Simulation summary

[transition-state theory on HSE06-D3(BJ)//r2SCAN+rVV10 with a ωB97M-V cluster correction] α-cristobalite SiO2(101) with a surface F concentration of 4.9 × 10¹⁴ atoms/cm², etch step (*O)2SiF2 + CF3(g) → (*O)SiF2(CF3) + *O• (CF3• breaking the Si-O back bond, from the Si side; once the site has reacted with 1 HF), 1.63 nm² cell (remark: r2SCAN+rVV10 missed its lab check on barriers; a lower path may exist; its electronic state is in doubt; semilocal DFT tends to lower or remove radicals' barriers): log₁₀ of the barrier-crossing rate (s⁻¹ per free site) from the gas phase at 25 °C and 1 Torr = -42.3, log₁₀ of the barrier-crossing rate (s⁻¹ per free site) from the gas phase at 250 °C and 1 Torr = -23.4, log₁₀ of the barrier-crossing rate (s⁻¹ per free site) from the gas phase at 600 °C and 1 Torr = -13.0, common logarithm of the rate coefficient in s⁻¹ for crossing the barrier from the adsorbed state at 25 °C = -34.0, common logarithm of the rate coefficient in s⁻¹ for crossing the barrier from the adsorbed state at 250 °C = -14.4
[TASK on r2SCAN+rVV10 geometries] 2H-MoTe2 (P63/mmc) with N on 6.25% of the Te sites (1.6×10²¹ cm⁻³), bulk layered crystal, periodic array of neutral dopants, at the undoped r2SCAN+rVV10 lattice, no spin-orbit coupling (remark: not checked against measurements): valence-band velocity renormalisation factor relative to the pristine band, unfolded, at one hole per dopant = 0.94, fraction of spectral weight preserved in the unfolded valence band at the energy that one hole per impurity atom would reach = 58 %, valence-band weight on N at the depth one hole per dopant would empty the band to = 0.3 %, pristine-crystal projected weight of the VB on the substituted atom at the level one hole per dopant would reach = 1.1 %
[RPBE//rev-vdW-DF2] CF2O adsorbed on Rh(100) (remark: the same calculation in rev-vdW-DF2 missed its lab check; some starts fell apart, so it may be short-lived): adsorption energy (negative values indicate binding) = 0.16 eV, formation energy (gas-phase reference states: H2O, CH4, HF, H2) = 3.16 eV
[r2SCAN on r2SCAN+rVV10 geometries] slab model of the orthorhombic Pca21 ZrO2 (001) surface (free-standing, 6 cation layers), polar axis c, 1×2 cell, with 2 × (OH⁻ added on the positive face and H⁺ added on the negative face), doped with 1 N for O and 1 F for O per 53 Å² cell, dopants in the middle layers (remark: not checked against measurements; sensitive to the arrangement of H; its sign can depend on which middle layer the dopants took): E_vac offset change vs. undoped film (P+ face minus P− face) = -0.13 eV
[r2SCAN] polar orthorhombic HfO2 (Pca21), nitrogen replacing oxygen complexed with nitrogen replacing oxygen, in its lowest form at each charge (remark: not checked against measurements): relaxation volume in charge state +1 with the Fermi level at the valence band maximum = 5.6 Å^3, Ω_rel for q = +1 with E_F at the conduction-band minimum = 7.4 Å^3
[ωB97M-V/SMD//B3LYP-D4] the second transition state in the aqueous cleavage of the Si-O bond of Si(OH)2F-OSiH3 (a cluster model of SiO2) by F⁻, no further explicit waters, etchant at 1 mol/L, associative path; at this point: Si-O breaks: WBI of the Si–O bond to the leaving group = 0.11, charge of the central Si in Knizia's intrinsic atomic orbital scheme = 2.04 e, leaving O atom charge (IAO) = -1.13 e
[r2SCAN+rVV10] bare Al(111) surface, N atom (in NH; bonded to H, and to 3 Al of the surface) of the adsorbed product of the step NH2* → NH* + H* (earlier: NH2 is adsorbed alone), coverage 0.91 per nm² (remark: the product may have lower forms): bonded N–H distance = 1.02 Å, adsorbate–surface N–Al bond length = 1.93 Å, height z (z = 0 at the top heavy atom of the adsorbate-free surface) = 0.9 Å
[rev-vdW-DF2//r2SCAN+rVV10] Nb(110) + 13.0 H/nm² (adsorbed on the bare surface), 0.92 nm² cell (remark: r2SCAN+rVV10 missed its lab check on level shifts): work function Φ = 4.66 eV, ΔΦ relative to the unmodified surface = -0.06 eV
[RPBE] AlN (P63mc), ordered B-for-Al substitution (1 per 2 Al sites), wurtzite structure, neutral AlBN2 cell of symmetry Cm, B fills whole (0001) planes, in shear on (10-10) along [-12-10], other stresses relaxed (remark: the cell distorts with no load, and only one orientation of that was followed; B has broken a bond, so the cell is no longer wurtzite): true stress in shear at 1.4% strain = 1.22 GPa, true stress in shear at 3.5% strain = 2.82 GPa, true stress in shear at 7% strain = 4.85 GPa, true stress in shear at 10.5% strain = 6.14 GPa, true stress in shear at 12.2% strain = 6.50 GPa, true stress in shear at 14% strain = 6.70 GPa
[r2SCAN+rVV10//rev-vdW-DF2] dissociation of adsorbed BH3 into adsorbed BH2 and H on O-precovered Mo(110) (10.7 O atoms per nm²), 1.12 nm² cell (remark: the same calculation in rev-vdW-DF2 missed its lab check on clean surfaces' barriers; the layer rearranges into a higher form than its reference, and a lower one may exist; the layer has a lower arrangement that the search missed): intrinsic activation energy of the surface step, from the adsorbed reactant = 0.15 eV
[DD-PBE0 on HSE06 geometries] GaP, cadmium replacing gallium complexed with cadmium replacing gallium, charge -1, spin 1/2, about C2v symmetry, nucleus: P with 4 Ga at 2.35 to 2.36 Å, 3.74 Å from the atom with the most spin, mean of 4 alike: spin-up minus spin-down electron count in the atom's Voronoi cell = 0.018 electrons
[r2SCAN ΔSCF on r2SCAN+rVV10 geometries] bare Ge(100), with buckled dimers (p(2×2)), Si atom (bonded to H and 3 C) of intact adsorbed SiHMe3, coverage 0.78 per nm² (remark: not checked against measurements): core-level Si 2p3/2 binding-energy shift (relative to Si bonded to H and 3 C in gaseous SiHMe3) = -0.38 eV, initial-state part of the Si 2p3/2 shift (relative to Si bonded to H and 3 C in gaseous SiHMe3) = 1.70 eV, final-state (screening) part of the Si 2p3/2 shift (relative to Si bonded to H and 3 C in gaseous SiHMe3) = -2.08 eV
[HSE06-D3(BJ)//r2SCAN+rVV10] hydroxylated hexagonal La2O3(0001), with 10.0 OH per nm², etch step HF(g) → F (on 1 La) + H (on 1 OH), with the surface's La-O parted (HF splitting its H-F bond, starting over La and O), 1.20 nm² cell (remark: the surface has many forms, and lower ones may exist; the surface is metastable, as it has a lower form): theoretical energy gap E_g of the thin slab with its surface states prior to the reaction = 4.35 eV, HOMO level of the slab before the etch step (E_vac = 0) = -5.24 eV, slab LUMO energy vs. vacuum before the reaction step = -0.89 eV, theoretical E_g of the thin slab with adsorbed products, surface states included = 4.66 eV
[HSE06] 4H-SiC, antisite silicon on the carbon sublattice complexed with vanadium replacing silicon, 4H polytype, charge +2, spin 1/2, on the hexagonal site of C and the hexagonal site of Si, about Cs symmetry: sum of C atomic spin populations = 0.09 electrons, sum of Si atomic spin populations = 0.02 electrons, sum of V atomic spin populations = 0.89 electrons
[RPBE//rev-vdW-DF2] Ir(hfac)(CO)2 adsorbed on Ir(111) precovered with 15.5 Zn per nm², 1.61 nm² cell, hfac: hexafluoroacetylacetonate (remark: the same calculation in rev-vdW-DF2 missed its lab check on clean surfaces; it binds differently on the clean surface): change in adsorbate binding energy from the clean surface (positive = weakened, negative = strengthened) = 1.19 eV
[harmonic transition-state theory on optB88-vdW//rev-vdW-DF2] reaction Ta((CH3)3CN)(N(CH3)2)2(NH)* → Ta((CH3)3CN)(N(CH3)2)(NH)* + N(CH3)2* on N-terminated ε-TaN(10-11) (remark: the same calculation in rev-vdW-DF2 missed its lab check on barriers): log10(k_f/s⁻¹) at 200 °C = 6.8, log10(k_f/s⁻¹) at 300 °C = 7.7, log10(k_f/s⁻¹) at 400 °C = 8.3, log10 of the reverse rate coefficient in s⁻¹ per surface site at 300 °C, for unit coverages of the reacting species = -5.1
[optB88-vdW on rev-vdW-DF2 geometries] bare WC(0001), ending in W, ordered monolayer of the amine C10H6F17N (R-NH2 → RNH2*, R = 1H,1H,2H,2H-perfluorodecyl), 2.28 molecules per nm², 1 per cell (remark: not checked against measurements; noisy by about 0.05 eV): substrate workfunction (WF) before SAM deposition = 5.07 eV
[transition-state theory on RPBE//r2SCAN+rVV10] diamond(100)-(2×1), with one H on each dimer atom, etch step (*C)2(*CH)CH + HF(g) → (*C)2CHF + *CH2 (HF breaking the C-C dimer bond), 1.01 nm² cell (remark: r2SCAN+rVV10 missed its lab check on barriers): log₁₀ of the barrier-crossing rate (s⁻¹ per free site) from the gas phase at 25 °C and 1 Torr = -44.0, log₁₀ of the barrier-crossing rate (s⁻¹ per free site) from the gas phase at 250 °C and 1 Torr = -23.6, log₁₀ of the barrier-crossing rate (s⁻¹ per free site) from the gas phase at 600 °C and 1 Torr = -12.6
[ωB97X-D3(BJ)] reactant complex of the gas-phase abstraction Si(CH3)3(N(CH3)2) + O → Si(CH3)3(N(CH2)(CH3)) + OH, triplet: C-H bond length (bond that breaks during the reaction) = 1.10 Å, Mayer bond order of the reaction's scissile C–H bond = 0.95, distance between the O and H atoms that become bonded in the reaction = 2.78 Å, Mayer bond order (MBO) of the O–H bond created during the reaction = 0.00
[r2SCAN+rVV10//rev-vdW-DF2] reaction 3 Al(C2H5)3(g) + 1/2 [NiCl2]2(g) → NiAl(s) + 2 Al(C2H5)2Cl(g) + 5/2 C2H4(g) + 5/2 C2H6(g) (remark: this method missed its lab check, putting depositions too far uphill): ZPE-uncorrected reaction energy (electronic energies only) = -3.93 eV, reaction free energy at 200 °C with each gas at 1 bar = -5.92 eV, reaction free energy at 300 °C with each gas at 1 bar = -6.31 eV, reaction free energy at 400 °C with each gas at 1 bar = -6.69 eV
[PBE0-D3(BJ) on r2SCAN+rVV10 geometries] amorphous Ta2O5, one Ne atom, at one cell's bottleneck, in a ring of 5 Ta and 5 O atoms, centred 1.72 Å from the nearest atom of the undisturbed glass, closest contact Ne to O 2.23 Å (remark: not checked against measurements; a learned potential made the glass; the top is approximate, as no saddle converged): activation energy for permeation, from the gas phase to the top of the easiest path through the glass = 1.48 eV, migration barrier from the lowest-energy site to the highest saddle point on the most favorable path through the glass = 1.46 eV
[PW6B95-D3(BJ)//ωB97X-D3(BJ)] gas-phase reaction CoCp2 + SiF(OSiH3)3 → CoCpF + Si(OSiH3)3(cyclo[CHCHCHCHCH]), second reactant: a molecular model of a fluoride; surface modeled: silica (remark: not checked against measurements; the saddle lies below the separated products): transition-state enthalpy relative to the free reactants at 298 K for the quartet pathway = 140.0 kJ mol⁻¹
[r2SCAN] amorphous In-Zn oxide (In:Zn = 2:1), O atom (bonded to 2 In and 2 Zn at 1.99 to 2.17 Å), defect-free, quenched sample 6 (remark: such values missed their lab check; a learned potential made the glass): ¹⁷O QCC (C_Q) = -2.16 MHz, asymmetry η_Q of the quadrupole coupling tensor = 0.86
[HSE06 on r2SCAN geometries] Ga-Zn-O in the amorphous phase (Ga:Zn at. ratio 1:5), Zn atom (bonded to 4 O; 3.90 Å from the defect) at an O vacancy holding one H (charge +1; as H on metal; the missing O was bonded to 1 Ga and 3 Zn; nearest metals Zn at 1.9 Å, Ga at 2.0 Å, Zn at 2.0 Å, Zn at 2.4 Å and Zn at 3.1 Å) (remark: such values missed their lab check; a learned potential made the glass): ⁶⁷Zn NQCC (C_Q) = 21.7 MHz
[r2SCAN ΔSCF on r2SCAN+rVV10 geometries] amorphous Al2O3 with 7.2 OH groups/nm², N atom (bonded to 2 C and Si) of intact adsorbed SiH2(NEt2)2, coverage 0.45 per nm² (remark: its lab check passed, but had no case like this; one small patch, and a learned potential made the glass; the surface is metastable, as it has a lower form): N 1s BE (vs. E_vac of the adsorbate-free surface, one-point calibration to experiment) = 403.76 eV
[TASK] extra O atom at an interstitial site near the amorphous HfO2/amorphous In2O3 interface, 2.3 Å into the amorphous In2O3 from interface 2, bonded to 1 In + 1 O at charge +2, bonded to 3 In at charge -2 (remark: one site in one model; the glass itself may hold the carrier; the defect moves or rebonds away from this site; not converged with the cell's size; its depth differs with its charge; the same calculation in HSE06 missed its lab check): defect level (0/-2) above E_V of a-In2O3 = 1.25 eV
[r2SCAN-D4/SMD//B3LYP-D4] Hf–N bond cleavage in Hf(OH)3-NH2 (a cluster model of an oxidized hafnium nitride surface) by HF in aqueous solution, 3 further explicit waters, etchant at 1 mol/L, a path on which the metal first binds the new group (remark: this method missed its lab check; includes the metal's uptake of water; the metal may hold too few waters): free energy of the pre-reaction complex with respect to the isolated reactants at 25 °C = -129.2 kJ mol⁻¹, Gibbs free energy change at 25 °C from the separated reactants to transition state 1 (Hf-F bond-forming step) = -89.8 kJ mol⁻¹, Gibbs free energy of the intermediate (bond intact, new non-water ligand on the metal) relative to the separated reactants at 25 °C = -164.5 kJ mol⁻¹, ΔG‡(TS2) with respect to the separated reactants for Hf–N bond scission at 25 °C = -113.6 kJ mol⁻¹, Gibbs energy ΔG of the post-reactive complex relative to the reactants at infinite separation (25 °C) = -160.6 kJ mol⁻¹
[r2SCAN+rVV10] α-AlF3(01-12) at its fivefold site, ligand transfer F* + CCl4 → Cl* + CFCl3, which hands Cl to a top Al atom (originally bonded to 5 F), 1.92 nm² cell (remark: this method missed its lab check on barriers; the saddle may be that of another motion): intrinsic barrier from the adsorbed state = 0.54 eV, E_TS relative to the separated reactants = -0.16 eV, reverse reaction barrier with an intermediate as the initial state = 0.28 eV
[HSE06 on r2SCAN geometries] a-In–Ga–Zn–O with cation ratio In:Ga:Zn = 1:2:1, Ga atom (bonded to 4 O; to 5 O without the defect; 2.28 Å from the defect) at an O vacancy (charge 0; the missing O was bonded to 2 Ga and 1 Zn; nearest metals Zn at 1.6 Å, Ga at 1.7 Å, Ga at 2.3 Å, Ga at 2.8 Å and Zn at 3.7 Å) (remark: such values missed their lab check; a learned potential made the glass): ⁷¹Ga quadrupole coupling C_Q (eQV_zz/h) = 22.5 MHz
[r2SCAN+rVV10] free-standing (101) slab of tetragonal (P42/nmc) HfO2 with 6 cation layers, indexed on a 3.6 × 3.6 × 5.2 Å cell, with 2 H2O taken up on each face, doped with 2 Al for Hf and 1 O vacancy per 45 Å² cell, dopants in the second cation layer at the face with the lower vacuum level before doping (remark: this method missed its lab check; includes the doped film's leaving its phase): segregation energy relative to the film center (negative = favorable) = -0.089 eV per Al
[r2SCAN on r2SCAN+rVV10 geometries] bare W(110) surface, C atom (bonded to H, 2 C and Ru; one of 4 alike) of intact adsorbed Ru(EtCp)2, coverage 0.88 per nm² (remark: partly dissociated, with a bond stretched by over 18%; a charge-transfer final state, so the main line may lie higher): Q_Bader of C (final state, incl. core-hole charge) = -1.26 e, adsorbate Bader electron gain in the core-hole state (overstates charge transfer) = 0.83
[one-shot HSE06 on r2SCAN+rVV10 orbitals and geometries] 7-cation-layer free-standing (100) slab of NaCl-type MgO (Fm-3m), 3×3 cell, bare, doped with 1 Zn for Mg per 79 Å² cell, dopants in the outermost cation layer (remark: not checked against measurements; the k-mesh can miss a band edge): IP (surface near the dopants) = 6.05 eV, ionisation energy of the far face = 5.98 eV, E_EA at the dopant-side face = 1.26 eV, electron affinity of the far surface = 1.19 eV, theoretical band gap E_g (counting any surface states) = 4.8 eV